Computed values

At the HSE06 level, Ni$_{11}$Fe$_{2}$O$_{14}$ [No. 2] shows an E$_{f}$ of -1.51 eV atom⁻¹.
According to r2SCAN, TaMoB3 [Cmcm] has an E$_{f}$ of -0.64 eV atom⁻¹.
At the HSE06 level, iseite (Mn$_{2}$Mo$_{3}$O$_{8}$) shows an E$_{f}$ of -1.99 eV atom⁻¹.
At the HSEsol level, MnZn15Ge16As24P8 [P1] shows an E$_{f}$ of -0.23 eV atom⁻¹.
At the r2SCAN level, Sr$_{2}$HfTiO$_{6}$ [No. 7] shows an E$_{f}$ of -3.54 eV atom⁻¹.
At the r2SCAN level, Be4MoN4 [P63mc] shows an E$_{f}$ of -1.06 eV atom⁻¹.
At the r2SCAN level, aluminum phosphide [No. 61] shows an E$_{f}$ of -0.67 eV atom⁻¹. Experimentally, AlP (cubic, F-43m) has a formation enthalpy of -164.4 kJ/mol (298 K).
At the r2SCAN level, vaterite calcium carbonate [No. 15] shows an E$_{f}$ of -2.43 eV atom⁻¹. When CaCO3 (R-3c) is measured, the formation enthalpy is -1207.6 kJ/mol (298 K).
According to r2SCAN+rVV10, rhombohedral Hg7 Mg8 S8 Se8 Tc1 [R3m] has an E$_{f}$ of -0.83 eV atom⁻¹.
At the r2SCAN+rVV10 level, Zn$_{3}$BeS$_{4}$ [No. 31] shows an E$_{f}$ of -1.03 eV atom⁻¹.
According to r2SCAN, BaCoSi$_{3}$O$_{9}$ [No. 188] has an E$_{f}$ of -2.62 eV atom⁻¹.
At the r2SCAN level, Ti$_{12}$O$_{25}$ [No. 12] shows an E$_{f}$ of -3.22 eV atom⁻¹.
According to r2SCAN, TaAgAl [No. 10] has an E$_{f}$ of -0.15 eV atom⁻¹.
According to r2SCAN, Mg$_{3}$AsN [No. 74] has an E$_{f}$ of -0.89 eV atom⁻¹.
According to r2SCAN, LiZr$_{2}$TaC$_{2}$S$_{2}$ [No. 166] has an E$_{f}$ of -1.34 eV atom⁻¹.
At the r2SCAN level, LuTi$_{5}$Pt$_{5}$AuGe$_{6}$ [No. 160] shows an E$_{f}$ of -0.89 eV atom⁻¹.